First-principles data

- Ru₂O₆S (P4₂/mbc): r²SCAN+rVV10 average volume per atom 12 A^3/atom
- In₂RhCo₃Ti₂ (P4/nmm): DFT (PBEsol) G-modulus 75 GPa, Young modulus 197 GPa
- Pd₂Nb₄Ca (I4/mmm): DFT (r2SCAN) average volume per atom 19 A^3/atom
- Pd₅Si₂F₂ (P1̄): DFT (r2SCAN) net magnetic moment μ 0.0 μB per atom